Computed values

Calculations on K3TaO4 in P2/c with r²SCAN+rVV10 yield an energy of formation of -2.45 eV/atom.

Calculations on a (110)-oriented surface of Co₇ZnB₄ in Pmm2, orthorhombic with DFT-r2SCAN yield a surface energy of 2.08 J/m2.

Calculations on ordered Na₀.₅Li₀.₅TaO₂ in P3̄m1, trigonal (temperature: 300) with Boltzmann equation in the hybrid HSE06 yield a mean lattice thermal conductivity at 300 K by the Boltzmann equation in HSE06 of 26.24 W/(m K), a mean width of the phonons, as a share of their frequency, in HSE06 at 300 K of 1.6 % and a share of the lattice thermal conductivity that is tunnelling between modes at 300 K by the Boltzmann equation in HSE06 of 0.59 %.

Calculations on the (110) surface of GeSiC2 in P-4m2 with DFT-r2SCAN yield an ionization energy of 5.48 eV.

With DFT-HSE06, we obtain for Zn(OH)₂·H₂O in P1, triclinic a calculated least direct gap of 5.18 eV.

Calculations on TlWO4 in C2/c (temperature: 300) with Boltzmann equation in PET-MAD, on a structure that the potential relaxed and DFT didn't yield a share of the lattice thermal conductivity that is tunnelling between modes at 300 K by the Boltzmann equation in a learned potential of 15.48 %, a share of the heat-carrying phonons' scattering that is by four-phonon collisions at 300 K by the Boltzmann equation in a learned potential of 7.2 %, a free path beyond which half of the heat is carried at 300 K by the Boltzmann equation in a learned potential of 8.5 nm, a lattice thermal conductivity along a at 300 K by the Boltzmann equation in a learned potential of 2.02 W/(m K), a lattice thermal conductivity along b at 300 K by the Boltzmann equation in a learned potential of 1.45 W/(m K) and a lattice thermal conductivity along c at 300 K by the Boltzmann equation in a learned potential of 2.73 W/(m K).

Calculations on SrLaZrTaO₄N₂ in P2₁, monoclinic with DFT-HSE06 yield a volume of 13.5 Å³/atom.

With DFT-r2SCAN, we obtain for ordered Mg₀.₅Zn₀.₅Cl₂ in I4₁cd, tetragonal (temperature: 300) a lattice thermal conductivity in its best direction at 300 K by the Boltzmann equation in r2SCAN of 0.40 W/(m K), a mean lattice thermal conductivity with one isotope of each element at 300 K by the Boltzmann equation in r2SCAN of 0.32 W/(m K), a share of the heat-carrying phonons' scattering that is by four-phonon collisions at 300 K by the Boltzmann equation in r2SCAN of 21.2 %, a free path beyond which half of the heat is carried at 300 K by the Boltzmann equation in r2SCAN of 6.5 nm, a lattice thermal conductivity along a at 300 K by the Boltzmann equation in r2SCAN of 0.28 W/(m K) and a lattice thermal conductivity along b at 300 K by the Boltzmann equation in r2SCAN of 0.28 W/(m K).

Calculations on Zr₁₀Co₉CuSn₂Bi₈ in P4̄, tetragonal with DFT-r2SCAN yield a net moment of 0.00 μB/atom.

With DFT-HSE06, we obtain for Ra₂HfO₄ in Pbam, orthorhombic a calculated least direct gap of 4.21 eV, a density of 9.24 g/cm³ and an energy above competing phases of 177 meV/atom.

With DFT-r2SCAN, we obtain for LaYSbS in R3m, rhombohedral a volume of 27.7 Å³/atom.

With DFT-PBEsol, we obtain for MgSi₈C₈ in P6̄m2, hexagonal a density of 3.18 g/cm³ and an energy above competing phases of 27 meV/atom.